{"compound": "PbHg2ZnSe4", "space_group": "R3m", "method": "PET-OMAD-S (machine-learned potential)", "remark": "without LO-TO splitting", "ω_max(Γ) [cm-1]": 202}
{"compound": "Ba2OPo", "space_group": "P4/nmm", "method": "DFT (PBEsol)", "remark": "without LO-TO splitting", "ω_max(Γ) [cm-1]": 366}
{"compound": "BeHg₂Te₂Se", "space_group": "Cm", "method": "DFT (PBEsol)", "remark": "without LO-TO splitting", "ω_max(Γ) [cm-1]": 466}
{"compound": "Fe-Zr-Sn compound Fe₂ZrSn₂", "space_group": "I4/mmm", "method": "PET-OMat-S (machine-learned potential)", "remark": "without LO-TO splitting", "ω_max(Γ) [cm-1]": 225}
{"compound": "TaNbO (tantalum niobium oxide)", "space_group": "P4mm", "method": "rVV10", "remark": "without LO-TO splitting", "ω_max(Γ) [cm-1]": 406}
{"compound": "HfWB₂ (hafnium tungsten boride)", "space_group": "Amm2", "method": "PET-OMat-S (machine-learned potential)", "remark": "without LO-TO splitting", "ω_max(Γ) [cm-1]": 603}
{"compound": "MoCoGaC", "space_group": "P-3m1", "method": "DFT (PBEsol)", "remark": "without LO-TO splitting", "ω_max(Γ) [cm-1]": 683}
{"compound": "C18H10Te4", "space_group": "P-1", "system": "at 4.5 GPa", "method": "r2SCAN+D3(BJ)", "remark": "without LO-TO splitting", "ω_max(Γ) [cm-1]": 3271}
{"compound": "Sr₄Se₃ (strontium selenide)", "space_group": "R-3m", "method": "PET-OMat-S (machine-learned potential)", "remark": "without LO-TO splitting", "ω_max(Γ) [cm-1]": 166}
{"compound": "Sc-Zn-Sn-Pb compound Sc₆Zn₆SnPb₂", "space_group": "C2/m", "method": "SevenNet-l3i5 (machine-learned potential)", "remark": "without LO-TO splitting", "ω_max(Γ) [cm-1]": 217}
{"compound": "MgLa2HfO6", "space_group": "R-3", "method": "DFT (PBEsol)", "remark": "without LO-TO splitting", "ω_max(Γ) [cm-1]": 715}
{"compound": "WMo₂O₈ (tungsten molybdenum oxide)", "space_group": "C2/m", "method": "MACE-MPA-0 (machine-learned potential)", "remark": "without LO-TO splitting", "ω_max(Γ) [cm-1]": 962}
{"compound": "hcp Sn", "method": "r2SCAN meta-GGA", "remark": "without LO-TO splitting", "ω_max(Γ) [cm-1]": 90, "measured": "Sn (β-Sn, I41/amd): highest zone-centre phonon 126.6 cm⁻¹ (Γ5 mode, zero-pressure value of fit to pressure data, Raman spectroscopy)"}
{"compound": "LaCuF4", "space_group": "P4/mmm", "method": "PET-MAD-S 1.6 (machine-learned potential)", "remark": "without LO-TO splitting", "ω_max(Γ) [cm-1]": 385}
{"compound": "K₂BrI", "space_group": "P4/mmm", "method": "vdW-DF3-opt2", "remark": "without LO-TO splitting", "ω_max(Γ) [cm-1]": 142}
{"compound": "Hf2WV2Se10", "space_group": "P-3m1", "method": "DFT-LDA", "remark": "doubtful; without LO-TO splitting", "ω_max(Γ) [cm-1]": 320}
{"compound": "Pt-Ni compound Pt₃Ni₄", "space_group": "R3", "method": "HSE06 hybrid DFT", "remark": "without LO-TO splitting", "ω_max(Γ) [cm-1]": 225}
{"compound": "Pb₃HgSSe₃", "space_group": "Pm", "method": "PET-OMAD-S (machine-learned potential)", "remark": "without LO-TO splitting", "ω_max(Γ) [cm-1]": 226}
{"compound": "Ti2TaMoNi2", "space_group": "P4mm", "method": "DFT (PBEsol)", "remark": "without LO-TO splitting", "ω_max(Γ) [cm-1]": 262}
{"compound": "Be₂HgSSe₂", "space_group": "Cmc2₁", "method": "SevenNet-l3i5 (machine-learned potential)", "remark": "without LO-TO splitting", "ω_max(Γ) [cm-1]": 524}
{"compound": "Pb₃Hg₂S₂Te₃", "space_group": "Cm", "method": "PET-OMAD-S (machine-learned potential)", "remark": "without LO-TO splitting", "ω_max(Γ) [cm-1]": 199}
{"compound": "LiCdCl₃ (lithium cadmium chloride)", "space_group": "C2/m", "method": "PET-MAD-S 1.6+D3(BJ) (machine-learned potential)", "remark": "without LO-TO splitting", "ω_max(Γ) [cm-1]": 336}
{"compound": "C₆H₄S₄", "space_group": "P-1", "system": "at 2 GPa", "method": "HSE06+D3(BJ)", "remark": "doubtful: the cell isn't fully relaxed; without LO-TO splitting", "ω_max(Γ) [cm-1]": 3271}
{"compound": "In7GaSb5As3", "space_group": "P3m1", "method": "PET-OMat-S+D3(BJ) (machine-learned potential)", "remark": "without LO-TO splitting", "ω_max(Γ) [cm-1]": 209}